Computed values

HSE run on AgIn2PSe2 (I-4m2), +0.5% biaxial strain in the (001) plane finished: calculated min. direct gap = 0.839 eV, total energy per atom referenced to zero strain = 0.267 meV atom⁻¹, average of the two in-plane principal stresses (tension taken as positive) = 0.311 GPa
AM05+SOC run on Sc2SbSe (P-6m2) (remark: doubtful: it includes the strain energy of another functional's geometry) finished: formation enthalpy = -1.26 eV atom⁻¹
PBEsol+DMFT run on Ru3AlNi2 (P3m1) finished: highest long-lived on-site d-electron moment in the paramagnetic (PM) phase = 0.185 μB, largest equal-time local magnetic moment of any d shell = 1.585 μB, effective mass enhancement = 1.439
GGA-PBEsol run on Mg2ZnO3 (P-3m1, trigonal) finished: mean clamped-ion dielectric constant = 3.797, zero-frequency electronic refractive index (directional average) = 1.948, birefringence (n_e − n_o) = -0.021